Simulation summary

MACE-MPA-0 (machine-learned potential) run on CdSc2PbO6 [P-6m2] finished: single-crystal elastic constant C11 = 158.3 GPa, single-crystal elastic constant C12 = 189.2 GPa, single-crystal elastic constant C13 = 83.57 GPa, single-crystal elastic constant C33 = 110.9 GPa, single-crystal elastic constant C44 = 34.31 GPa